gaseous IrBr(CO) (name: bromo(carbonyl)iridium) was studied in B2GP-PLYP-D3(BJ)//ωB97X-D3(BJ) (remark: not checked against measurements), where its ionization energy without geometry relaxation equals 9.40 eV, its adiabatic ionisation potential (AIP) equals 8.97 eV, its vertical EA equals 3.33 eV, its adiabatic electron affinity EA_ad equals 3.51 eV and its anion vertical detachment energy equals 3.58 eV.

gaseous ReI4 (name: rhenium tetraiodide) was studied in ωB97M-V//ωB97X-D3(BJ) (remark: not checked against measurements; unsure, as CCSD(T) disagrees), where its ionization energy without geometry relaxation equals 7.87 eV.

Within r2SCAN-D4//ωB97X-D3(BJ), gaseous In(SH)3 (name: tris(sulfanyl)indium) (remark: not checked against measurements) is found to have an ionization energy without geometry relaxation of 9.15 eV, an adiabatic ionisation potential (AIP) of 8.96 eV, a vertical EA of 0.34 eV, an adiabatic electron affinity EA_ad of 1.62 eV and an anion vertical detachment energy of 2.54 eV.

Within ωB97M-V//ωB97X-D3(BJ), gaseous Ru(Me-amd)2 (name: bis(N,N'-dimethylacetamidinato)ruthenium) (remark: not checked against measurements) is found to have an ionization energy without geometry relaxation of 6.35 eV.

Within B2GP-PLYP-D3(BJ)//ωB97X-D3(BJ), gaseous TiF3Cl (name: chlorotrifluorotitanium) is found to have an ionization energy without geometry relaxation of 12.66 eV.

gaseous SbH2Cl (name: chlorodihydridoantimony) was studied in CCSD(T)//ωB97X-D3(BJ) (remark: not checked against measurements), where its ionization energy without geometry relaxation equals 9.94 eV, its adiabatic IE with rearrangement upon ionization equals 9.16 eV, its vertical EA equals 0.09 eV, its adiabatic electron affinity EA_ad equals 0.89 eV and its anion vertical detachment energy equals 1.87 eV.

Within r2SCAN-D4//ωB97X-D3(BJ), gaseous PCl4 (name: phosphorus tetrachloride) (remark: not checked against measurements) is found to have an ionization energy without geometry relaxation of 8.86 eV, an adiabatic ionisation potential (AIP) of 7.06 eV, a vertical EA of 2.25 eV, an adiabatic electron affinity EA_ad of 3.52 eV and an anion vertical detachment energy of 4.32 eV.

Within B2GP-PLYP-D3(BJ)//ωB97X-D3(BJ), gaseous GeH2(AsH3) (name: (arsine)dihydridogermanium) (remark: not checked against measurements) is found to have an ionization energy without geometry relaxation of 8.25 eV, an adiabatic ionisation potential (AIP) of 7.54 eV, an adiabatic EA with rearrangement of the anion of 0.59 eV and a VDE (rearranged anion) of 1.97 eV.

Within ωB97M-V//ωB97X-D3(BJ), gaseous Rh(MeCp)(cod) (name: (1,5-cyclooctadiene)(methylcyclopentadienyl)rhodium) (remark: not checked against measurements) is found to have an ionization energy without geometry relaxation of 6.95 eV and an adiabatic ionisation potential (AIP) of 6.40 eV.

gaseous CuCl(C2Me2) (name: (2-butyne)chlorocopper) was studied in PBE0-D3(BJ)//ωB97X-D3(BJ) (remark: not checked against measurements; the double hybrid and the other functionals disagree), where its ionization energy without geometry relaxation equals 8.73 eV and its adiabatic ionisation potential (AIP) equals 8.68 eV.

Within r2SCAN-D4//ωB97X-D3(BJ), gaseous InH2Ph (name: dihydrido(phenyl)indium) (remark: not checked against measurements) is found to have an ionization energy without geometry relaxation of 8.97 eV, an adiabatic ionisation potential (AIP) of 8.23 eV, a vertical EA of 0.56 eV, an adiabatic electron affinity EA_ad of 0.80 eV and an anion vertical detachment energy of 1.42 eV.

Within ωB97M-V//ωB97X-D3(BJ), gaseous Rh(NO) (name: nitrosylrhodium) (remark: not checked against measurements; the double hybrid and the other functionals disagree) is found to have an ionization energy without geometry relaxation of 8.00 eV.